Computed values

- Zr4Al (I4/m), (001) surface, 8.5 Å film: r2SCAN average nearest-neighbour interatomic distance 2.950 Å, film thickness (nucleus to nucleus) 6.379 Å, shortest nearest-neighbor distance 2.927 Å
- CaH$_{2}$O$_{2}$ (P-3m1), neutral calcium vacancy defect, 45-atom host supercell, chemical potentials taken from the elemental phases: optB88-vdW (remark: doubtful: it includes the strain energy of another functional's geometry) formation enthalpy 10.5 eV
- HfTi$_{2}$CrC$_{4}$ (010) surface (C2/m), 7.7 Å slab: SevenNet-l3i5 (machine-learned potential) γ$_{surf}$ 3.0 J m-2
- VFeGa (110) surface (I4mm), 6.0 Å slab: HSE06 calculated band-gap energy 0.0 eV
- ZnSiO$_{3}$ (Ibam), vanadium atom occupying a zinc lattice site, 1 in every 8 substituted: DD-PBE0 calculated gap between the highest occupied and lowest unoccupied levels 3.826 eV, total magnetization of the cell 3 Bohr magnetons, maximum local spin moment 2.304 Bohr magnetons
- MoB, (100)-oriented slab, ca. 8 Å thick: r2SCAN calculated band-gap energy 0.0 eV
- CuGeO$_{3}$ (C2/m), atomically thin sheet, 1-layer slab: EV93 (remark: not the ground state) electron affinity χ 5.3 eV
- In$_{5}$CP$_{4}$ (I4/m): r2SCAN enthalpy of formation 0.3 eV/atom